Calculated properties

Within HSE06-D3(BJ)//r2SCAN+rVV10 with a CCSD(T) cluster correction, the reaction O-H* + Si2H6 → O-SiH2(SiH3)* + H2 (first ligand exchange) on SiO2 (amorphous, OH coverage 4.1 nm⁻²) (in-plane supercell area of 1.45 nm²) (remark: r2SCAN+rVV10 missed its lab check on barriers; one patch of a glass that a learned potential made) is found to have an activation barrier (from the adsorbed state) of 1.90 eV, a transition-state energy (relative to the separated reactants) of 1.28 eV, a reverse barrier (from the adsorbed products) of 2.43 eV and an overall barrier (largest rise from any state to a later one, desorption included) of 1.90 eV.